SiO₂ (amorphous, OH coverage 4.1 nm⁻²), reaction (O)2GaMe* + H2O → (O)2Ga(OH)* + CH4 (co-reactant's ligand exchange; following O-H* + GaMe3 → O-GaMe2* + CH4 and then O-H* + O-GaMe2* → (O)2GaMe* + CH4; the grafted Ga is bonded to two O of the surface), 1.45 nm² supercell | rev-vdW-DF2//r2SCAN+rVV10 (remark: r2SCAN+rVV10 missed its lab check on barriers; one patch of a glass that a learned potential made) | barrier height ΔE‡ referenced to the adsorbed reactant state: 1.67 eV | energy of the activated complex with the isolated reactants taken as zero: 0.68 eV | activation barrier for the reverse reaction, starting from the adsorbed products: 1.35 eV
zincblende ZnSe, Li_Zn–N_Se, charge -1, C3v symmetry, local vibrational mode: the highest of 3, 2-fold degenerate | DFT (r2SCAN) (remark: the cell may be too small) | Δω_harm (¹⁴N → ¹⁵N at the defect N): -16.2 cm-1
hydroxylated hexagonal La2O3(0001), with 10.0 OH per nm², reaction O-H* + InMe3 → O-InMe2* + CH4 (first ligand exchange), 1.20 nm² cell | HSE06-D3(BJ)//r2SCAN+rVV10 (remark: not checked against measurements; other bonds change too) | E(separated products) − E(separated reactants): -1.97 eV | pre-desorption reaction energy, from separated reactants to adsorbed products: -2.22 eV | desorption energy of the gaseous product: 0.25 eV
gaseous Co(CO)2(NO)(py), name: dicarbonyl(nitrosyl)(pyridine)cobalt | ωB97M-V without VV10//ωB97X-D3(BJ) (remark: spin-contaminated) | μ_tot: 6.65 D
clean C54 TiSi₂(001) surface, surface Si atom (bonded to 4 Ti and Si, and to Ta of the adsorbate; 0.1 Å above the adsorbate-free surface's top heavy atom) beside intact adsorbed Ta(NtBu)(NEt2)3, at a coverage of 0.64/nm² | PBEsol ΔSCF on r2SCAN+rVV10 geometries (remark: its lab check passed, but had no case like this; the thin slab distorts; the surface is metastable, as it has a lower form; partly dissociated, with a bond stretched by over 18%; at best metastable, as a reacted form is lower; a bond of the surface opens) | BE(Si 2p3/2) relative to the Fermi edge with single-line experimental calibration: 98.87 eV | binding energy offset of the silicon 2p3/2 photoemission peak from the substrate's own peak: -0.28 eV
single Re adatom on uncoated AlN(10-10) | transition-state theory on PBEsol with r2SCAN+rVV10's prefactor (remark: the same calculation in r2SCAN+rVV10 missed its lab check on barriers; assumes that the spin changes freely along the path; functionals disagree on its spin) | adatom hop rate per path along the easy diffusion direction at 25 °C: 120 s⁻¹ | adatom hop rate per path along the easy diffusion direction at 100 °C: 14000 s⁻¹ | adatom hop rate per path along the easy diffusion direction at 250 °C: 3.1e+06 s⁻¹ | adatom hop rate per path along the easy diffusion direction at 400 °C: 6.1e+07 s⁻¹
amorphous Hf₂Si₂O₅N₂ network, reaction Hf-O + NH3 → Hf-NH2 + H-O of one molecule with one Hf-O bond, site selected for a low-lying product state, Hf–O distance 1.96 Å, first shell of 6 O for the attacked Hf and 2 Hf for the leaving O, Hf–O–Hf = 147° | r2SCAN on r2SCAN+rVV10 geometries (remark: the same calculation in r2SCAN+rVV10 missed its lab check on reaction energies; a learned potential made the glass; other bonds change too; the search is unsure in glasses with a metal; the attacked bond doesn't fully break) | ΔrE relative to the infinitely separated molecule and glass, negative if exoergic: -1.25 eV
diamond cubic Si, Pt_Si–S_Si, charge 0, spin 1, about C3v symmetry, nucleus: S with 3 Si at 2.32 Å and 1 Pt at 2.42 Å, part of the defect, 2.42 Å from the atom with the most spin | r2SCAN on HSE06 geometries (remark: the ground state is unsure; sensitive to the k-mesh) | ³³S NQCC: 16.2 MHz | atomic spin population (Voronoi partitioning): 0.043 electrons
Ge dangling bond (backed by two Ge and one O) with added O near the interface of GeO2 on Ge(001), 0.8 Å deep in Ge, measured from interface 1 | HISS (remark: one site in one model; a lower structure may be missing; the passivant also bonds to other atoms; includes a wider rearrangement of the stack; its depth differs with its charge; the same calculation in HSE06 missed its lab check) | thermodynamic transition level ε(+1/-1) relative to the Ge valence band maximum: 0.33 eV
β-phase Si₃N₄ (0001) surface functionalized with NH₂ at 6.0 groups/nm² and NH at 6.0 groups/nm², etch step (*N)2(*NH)GeF + HF(g) + H2O(g) → (*N)2GeF2···*NH2 + H2O(g) (HF adding across the Ge-N back bond (to *NH), with H2O as the proton's relay; Ge in place of the reacting Si atom), 1.50 nm² surface cell | rev-vdW-DF2//r2SCAN+rVV10 (remark: r2SCAN+rVV10 missed its lab check on barriers; a proton is already shared or passed in the adsorbed state) | ΔE‡ relative to the adsorbed reactants: 1.18 eV | overall barrier height (greatest energy of any state above any preceding one, desorption steps included): 1.23 eV
Ge(100)-(2×1), with one H on each dimer atom, etch step (*Ge)2Ge(OH)2 + H2O(g) → (*Ge)Ge(OH)3 + *GeH (H2O breaking the Ge-Ge back bond; once the site has reacted with 1 H2O), 1.28 nm² cell | HSE06-D3(BJ)//r2SCAN+rVV10 (remark: its k-points omit Γ, so the gap may be too wide) | calculated electronic band gap of the thin slab prior to the step, with surface states included: 1.81 eV | highest occupied orbital energy of the initial slab on the absolute vacuum scale: -5.14 eV | pre-reaction lowest unoccupied energy level of the slab with respect to vacuum: -3.34 eV | calculated transition-state bandgap of the thin slab with surface states: 1.72 eV | calculated band gap of the thin slab with adsorbed products, including surface states: 1.86 eV
aqueous-phase hydrolysis of the Si-N linkage by H₃O⁺ in the SiF₃-N(CH₃)SiH₃ cluster representing SiCN, with 3 extra explicit water molecules and 1 M etchant, via an associative route | ωB97M-V/SMD//B3LYP-D4 (remark: this method missed its lab check) | G_rel of the reactant complex (RC) at 25 °C, with the infinitely separated reactants set to zero: 33.9 kJ/mol | G(first intermediate, adduct) − G(separated reactants) at 25 °C: 56.8 kJ/mol | ΔG(separated reactants → TS2) at 25 °C (H transfer): 62.1 kJ/mol | relative Gibbs energy of the adduct INT2 (25 °C, separated reactants as zero): 20.8 kJ/mol | relative free energy ΔG of the adduct INT3 at 25 °C with the separated reactants as reference: -2.2 kJ/mol | Gibbs free energy of the product complex relative to the separated reactants at 25 °C: -40.5 kJ/mol
gaseous Rh(CH3)3F3 | PW6B95-D3(BJ)//ωB97X-D3(BJ) (remark: a species has a lower, rearranged form) | energy of the quartet relative to the doublet: 78.9 kJ/mol
WCl₅* on Si-terminated tetragonal WSi₂(112) with I* preadsorbed at 5.6 nm⁻², surface cell area 1.24 nm² | RPBE//rev-vdW-DF2 (remark: the layer has a lower arrangement that the search missed; may include a further rebuilding of the surface; a rough estimate, and no saddle; the path's top lies elsewhere) | energy barrier for the molecule to penetrate the adlayer, relative to the gas phase: 3.01 eV
Zn₂SnO₄ (P₄₁₂₂) with 6.25% Ce substitution for Zn (1.5×10²¹ cm⁻³), neutral impurity under periodic boundary conditions, site surrounded by 4 O, site-symmetry group 2, cell held at the undoped r2SCAN lattice, without spin-orbit coupling | LAK on r2SCAN geometries (remark: not checked against measurements) | carrier group velocity at the Fermi surface divided by that of the pristine host band, corrected for the array's zone folding: 0.97 | unfolded-band spectral weight at kF: 88 % | Ce-derived fraction of the band at the Fermi level EF: 4.4 % | site-projected band weight at the Fermi surface (replaced atom, before doping): 2.0 %
Ni(111) with an adatom, reaction Ni* + 2 CH3COOH(g) → Ni(CH3COO)2(g) + H2(g) at the added Ni atom (originally bonded to 3 Ni), 1.30 nm² cell | RPBE//r2SCAN+rVV10 (remark: not checked against measurements; a structure isn't fully relaxed; another spin state is close in energy) | net reaction energy per atom removed: 0.30 eV
product complex of the gas-phase ligand exchange Ir(acac)(cod) + BCl3 → Ir(cod)Cl + BCl2OC(CH3)(CHC(CH3)(O)), singlet; acac: acetylacetonate, cod: 1,5-cyclooctadiene | ωB97M-V//ωB97X-D3(BJ) (remark: not checked against measurements) | enthalpy change from the free reactants at 298 K: -145.1 kJ/mol
adsorbed SiHCl₂ on the Co/Si-terminated (100) surface of CoSi at a cyclopentadienyl precoverage of 1.9 nm⁻², surface cell area 1.56 nm² | RPBE//rev-vdW-DF2 (remark: the same calculation in rev-vdW-DF2 missed its lab check on clean surfaces) | E_form (ref. HCl(g), SiH₄(g), H₂(g)): -2.00 eV
diamond(111), with one H on each top C atom, after replacing 18.3 H per nm² by Cl, 0.88 nm² cell | r2SCAN+rVV10 (remark: a rebuilt layer, which a real surface needn't reach; from a provisional projection) | mean ICOHP of the intact C–C back bonds before modification, for surface C bonded to 1 Cl of the added atoms: -10.67 eV | final-state average ICOHP of the unbroken back bonds to C of surface C atoms having 1 added Cl neighbors: -10.72 eV
ordered Hf₀.₅Zr₀.₅O₂ (Pc), La_Hf–V_O, polar orthorhombic phase, Hf and Zr in alternate (001) planes, charge -2, spin 1/2, on the O site with 2 Hf and 1 Zr at a mean 2.11 Å, about C1 symmetry, nucleus: Zr with 7 O at 2.00 to 2.29 Å, with the most spin | PBEsol on HSE06 geometries (remark: hardly checked against measurements for such a metal; much of the isotropic part may be the PAW potential's error; the isotropic part is numerically unsure by about 3 MHz; the orbital term is left out, and may be large; the isotropic part lacks core polarization) | ⁹¹Zr Fermi contact term A_iso: 17.6 MHz
a 4-atom Nb cluster on a free monolayer of MoS2, with one top S in 16 missing, lowest form found, unreacted with the surface | rev-vdW-DF2 (remark: the same calculation in r2SCAN+rVV10 missed its lab check; rests on an intact structure that is metastable against reacting with the surface; the program warned about an electronic state; the flat form isn't level) | E_bind per atom, free-atom reference (positive = stable): 5.49 eV
an O vacancy near the interface of HfO2/SiO2 on Si(001) (model 2), 1.0 Å into the amorphous SiO2 from interface 3, the second interface of SiO2 with HfO2, at a site bonded to 2 Si, Fermi level at the VBM of Si, against O2 molecules | hybrid DFT (HSE06) (remark: one site in one model; not checked against measurements) | defect formation energy in charge state +1: 6.30 eV | defect formation energy in charge state 0: 5.67 eV
CuAu-ordered GaAlAs2 (P-4m2), interstitial Si, an ordered alloy | DFT (r2SCAN) (remark: the spin is unsure; a lower state may be missing; the guest may have taken a host atom's site) | N_unpaired (q = +4): 0.0
a 4-atom Co cluster on bare CoSi2(111), ending in a Si-Co-Si trilayer, unreacted with the surface | r2SCAN+rVV10 (remark: this method missed its lab check; the flat form isn't level) | energy of the non-flat (heaped or upright) geometry referenced to the flat-lying geometry: 3.91 eV